Formula, System, Theory, Remark, "ΔEB(Mg 2p) relative to the perfect crystal (initial state, mean of 4 atoms 2.4 Å from the defect centre) [eV]", Initial-state Mg 2p core-level shift ΔEB with respect to the perfect crystal for the atom at 3.2 Å from the defect centre [eV], "ΔEB(Mg 2p) relative to the perfect crystal (initial state, mean of 3 atoms 4.4 Å from the defect centre) [eV]"
rocksalt MgO, "vacancy–Al defect pair (V(O)–Al(Mg)), net charge +1 e", DFT (r2SCAN), "such values missed their lab check, which had only other elements; the frozen core may make Mg's shifts 10 to 20% too large", 0.41, 0.37, 0.46